Simulation summary

With vdW-DF-cx, we obtain for Cu1 Sb1 Sr1 (P6_3/mmc) a density of states within about 0.2 eV of the Fermi level of 0.117 states/eV per atom.
With G0W0+BSE, we obtain for Rb3SF (Pm-3m) a reflectance at 589 nm of 9.579 % and a refractive index at 589 nm of 1.896.
With MACE-MPA-0+D3(BJ) (machine-learned potential), we obtain for C1 O1 S1 (R3m) a volume of 23 Å³/atom.
Calculations on Fe4 Pd1 Pt1 (F-43m) (+1% axial strain in the [001] direction) with MACE-MPA-0 (machine-learned potential) yield a volume of 13 Å³/atom.
With HSE06, we obtain for La1 Mn2 (Fd-3m) (remark: not the ground state) a net magnetic moment of 2.9 μB/atom.
Calculations on hexagonal K3Bi (P6_3/mmc) (at 2 gigapascals) with LDA yield a lowest optical phonon at the zone centre (negative if imaginary) of 30.88 cm⁻¹.
With revTPSS, we obtain for C1 N1 V1 W1 (P3m1) a computed band gap of 0.0 eV.
Calculations on Fe2 Ge1 Sb1 Zr2 (I-42d) with r2SCAN yield a net magnetic moment of 0.5 μB/atom.
Calculations on Sr2CoGe (R3m) (+1% uniaxial strain along [0001]) with PBEsol+SOC (remark: doubtful) yield a mean Fermi velocity of 2.549 10⁵ m/s.
Calculations on Mg3 O1 Se2 (Immm) with MS0 yield a formation energy of -1.6 eV/atom.
Calculations on Re3Fe7Ni2Pd2 (P4mm) with SevenNet-0 (machine-learned potential) (remark: doubtful: it relaxed to a cell whose proportions differ from the given one's by over 8%) yield a formation energy of 0.0 eV/atom.
Calculations on KNdO2 (R-3m) (+1.5% biaxial strain in the (10-10) plane) with MS-PBEl yield a largest spin moment on one atom of 2.649 μB.
With HSEsol, we obtain for Sb3 Te4 (P6_3/m) a volume of 32 Å³/atom.
With r2SCAN, we obtain for O6 Ta1 Ti1 V1 (P4_2nm) a mean electron effective mass of 1.98 m_e.
Calculations on Al3 Co1 Pt2 (P4/mmm) with r2SCAN (remark: doubtful: it includes the strain energy of another functional's geometry) yield a formation energy of -0.8 eV/atom.
With HSE06, we obtain for Mg2ZrPbO6 (R3) (+3% biaxial strain in the (0001) plane, other dimensions held) a computed smallest direct gap of 3.797 eV, a hole mass (harmonic mean over directions) of 2.246 m_e, an energy relative to the unstrained cell of 23.84 meV/atom and a mean in-plane stress, positive in tension of 10.64 GPa.